Calculated properties

With r2SCAN, we obtain for a neutral W antisite on the Nb site (next to 4 Nb and 4 W) in W₄Nb₃ (#166) (28-atom cell, W-rich) an energy of formation of -0.16 eV.

With r2SCAN, we obtain for a neutral vacant Ta site in W₄Ta (#87) (25-atom cell, Ta-rich) an energy of formation of 5.01 eV.

With PET-OMat-S (machine-learned potential), we obtain for a neutral vacant Cu site (site 2 of 2) in Cu₂NiSi (#119) (32-atom cell, from the pure elements) an energy of formation of 0.56 eV.

With LDA, we obtain for a neutral La vacancy in La3CoAl3Sn2 (P31m) (27-atom cell, from the pure elements) (remark: doubtful: it includes the strain energy of another functional's geometry) an energy of formation of 3.66 eV.